Computed values

GGA-PBE predicts that Li₂CoCl₄ (Cmmm, orthorhombic) has a volume of 19.5 Å³ per atom.

PBE+D3(BJ) gives ScSe (P-3m1) (-1% biaxial strain in the (0001) plane) a calculated band gap of 0.00 eV.

HSE gives wurtzite SiGe a calculated band gap of 1.00 eV. As measured, Si0.5Ge0.5 (alloy, amorphous) has an optical gap of 1.43 eV (film, hydrogenated a-Si,Ge:H, about 50 at.% Ge, magnetron sputtered, Tauc plot).

GGA-PBE gives TiNbSiGe (Pmm2, orthorhombic) (+2% biaxial strain in the (001) plane) a density of states within about 0.2 eV of the Fermi level of 0.578 states/eV per atom, an energy relative to the unstrained cell of 11.94 meV/atom and a mean in-plane stress, positive in tension of 5.604 GPa.